Q: What does PBEsol give for Ti3CN2 [Immm]?
A: The frequency of the lowest Γ-point optical mode (negative values denote imaginary frequencies) is 252.4 cm^-1, the dimensionless electron–phonon coupling λ_el-ph is 0.514 and the electronic MFP λ_e (T = 300 K) is 6.147 nm.

Task: estimate the r2SCAN result for akimotoite (MgSiO3) [R-3] (strained +4.5% in shear between [11-20] and [0001]).
Answer: frequency of the lowest Γ-point optical mode (negative values denote imaginary frequencies) 280.4 cm^-1

Q: What does r2SCAN give for Sc2TeS [R3m]?
A: The frequency of the lowest Γ-point optical mode (negative values denote imaginary frequencies) is 141.0 cm^-1.

Task: estimate the r2SCAN result for MgTaCo2 [P4/mmm].
Answer: frequency of the lowest Γ-point optical mode (negative values denote imaginary frequencies) 152.5 cm^-1